formula & space group & method & remark & result & experimental value \\
\hline
AlPd₅Zn₂ & #139 & r2SCAN & - & 4d orbital population per Pd atom (occupied states) 9.5; Pd 4d-band center vs. EF (occupied states) -3.14 eV; 3d orbital population per Zn atom (occupied states) 10; Zn 3d-band center vs. EF (occupied states) -7.48 eV; 3p orbital population per Al atom (occupied states) 2.0; Al 3p-band center vs. EF (occupied states) -3.95 eV & - \\
Cl₆CrIn₃ & #167 & r²SCAN+U+rVV10 & - & magnetization 0.13 T & - \\
Cs₂NiS₄V & #15 & r²SCAN+rVV10 & - & mean Ni spin moment together with the spin it induces in its surroundings 1 μ_B & - \\
Sr2NiIr2 & Immm & r2SCAN & - & average Bader volume of Sr 18.7 Å^3; average Bader volume of Ni 18.8 Å^3; average Bader volume of Ir 26.4 Å^3 & - \\
Ba2PbPuO6 & Fm-3m & r²SCAN+U & - & spin splitting between the valence band edges 1.23 eV; E_CBM(opposite spin) − E_CBM 0.67 eV & - \\
Fr₂I₆KLu & #225 & r²SCAN+rVV10 & - & computed band-gap energy 3.9 eV & - \\
C16H20CoMo6N6O22 & P-1 & r²SCAN+rVV10 & - & Co local moment 2.57 μ_B & - \\
CrSi₃V₄ & #140 & r2SCAN & - & size of the Cr NMR quadrupolar coupling CQ 9.42 MHz; highest Cr NQR frequency 4.71 MHz & - \\
MgNiP & #129 & r2SCAN & - & E_form -0.6 eV per atom & - \\
C5H9NO2PbS & P21 & r²SCAN+rVV10 & - & 6p orbital population per Pb atom (occupied states) 1.2; occupied Pb 6p band center relative to the valence band maximum -2.53 eV; 2p orbital population per C atom (occupied states) 2.6; occupied C 2p band center relative to the valence band maximum -5.24 eV; 2p orbital population per O atom (occupied states) 4.7; occupied O 2p band center relative to the valence band maximum -3.72 eV & - \\
Rh₃Zn & #139 & r2SCAN & metallic, and in good metals electrons carry most of the heat & electronic thermal conductivity from the Wiedemann–Franz law at 300 K 65 W/m·K; K/μ 2.34; longitudinal sound velocity vL 5.68 km/s; transverse wave speed cT 2.96 km/s; average sound velocity 3.32 km/s; T_Debye 414 K; minimum phonon thermal conductivity 1.1 W/m·K & - \\
CoF₆Sr₂ & #14 & r²SCAN+U & - & total magnetic moment per atom 0.3 μ_B/atom & - \\
Mn₃Ta₂Zr & #123 & r2SCAN & - & Zr local moment -0.08 μ_B; Ta local moment -0.09 μ_B & - \\
Fe₂Ge₄Zr₃ & #12 & r2SCAN & - & average Bader volume of Zr 14.8 Å^3; average Bader volume of Fe 13.3 Å^3; average Bader volume of Ge 20.0 Å^3 & - \\
HfInSc₆ & #123 & r2SCAN & - & 3d orbital population per Sc atom (occupied states) 1.8; Sc 3d-band center vs. EF (occupied states) -1.00 eV; 5d orbital population per Hf atom (occupied states) 3.3; Hf 5d-band center vs. EF (occupied states) -0.88 eV; 5s orbital population per In atom (occupied states) 1.3; In 5s-band center vs. EF (occupied states) -5.81 eV & - \\
samarium oxide fluoride & #62 & r²SCAN shifted to the HSE06 gap & - & refractive index at 589 nm for light polarized along a 1.87; n (E ∥ b, λ = 589 nm) 1.87; n (E ∥ c, λ = 589 nm) 1.88 & SmOF (phase not stated): refractive index 1.82 (at 589 nm) \\